Calculated properties

formula & case & method & principal ¹⁷O hyperfine value (smallest in size) [MHz] & principal ¹⁷O hyperfine value (middle in size) [MHz] & principal ¹⁷O hyperfine value (largest in size) [MHz] & core-polarization part of the isotropic ¹⁷O hyperfine coupling [MHz] \\
\hline
monoclinic zirconium(IV) oxide & $\mathrm{Ta_{Zr}}$–$\mathrm{Hf_{Zr}}$, charge 0, spin 1/2, about C1 symmetry, nucleus: O with 1 Ta at 2.01 Å and 2 Zr at 2.10 to 2.16 Å, 2.01 Å from the atom with the most spin & DFT-HSE06 & -0.79 & 6.04 & 8.60 & -0.24 \\